Computed values

GaBAs2 (P3m1), (0001)-plane biaxial strain: +1.2%
functional: TM
remark: doubtful: the cell isn't fully relaxed
volume: 18 Å³/atom